DFT results

otherwise clean InP(001) 2×4 surface with mixed dimers, reaction AsH2C(CH3)3(g) + Cl* → AsHC(CH3)3* + HCl(g) (exchange with a surface group; the molecule's H atom bonds to the surface group's Cl atom, and the rest of the molecule stays on the surface) at a surface In atom, with H bound to one P next to the site, in a cell of 2.77 nm²
functional: r2SCAN+rVV10
remark: not checked against measurements
adsorption energy E_ads of the reactant (negative = exothermic): -0.94 eV
energy of the separated products relative to the separated reactants: 1.01 eV
energy change on going from infinitely separated reactants to surface-bound products, before any desorb: 0.78 eV
energy of desorption of the volatile reaction product: 0.23 eV

AlN(0001) with adsorbed H, reaction InCH3(g) + H* → InH(CH3)* (insertion in a surface bond) at a surface Al atom, 0.75 ML H coverage, 1.00 nm² surface cell
functional: r2SCAN+rVV10
remark: not checked against measurements
E_ads before reaction (negative = bound): -2.74 eV

amorphous-state GaF3, ligand transfer F* + TiCl4 → Cl* + TiFCl3, which hands Cl to a top Ga atom (originally bonded to 5 F), in-plane supercell area: 1.39 nm2
functional: HSE06-D3(BJ)//r2SCAN+rVV10
remark: not checked against measurements; a ligand has nearly transferred in the adsorbed state; one site of one small amorphous model
E_ads before reaction (negative = bound): -1.26 eV

Si(111) surface with each topmost Si atom bonded to one H atom, etch step (*Si)3Si(OCH3) + HCl(g) → (*Si)2SiCl(OCH3) + *SiH (HCl breaking the Si-Si back bond), lateral cell size: 1.15 nm²
functional: r2SCAN+rVV10
remark: not checked against measurements
adsorption energy E_ads before reaction (negative = exothermic): -0.35 eV
E(product) − E(separated reactants): -0.14 eV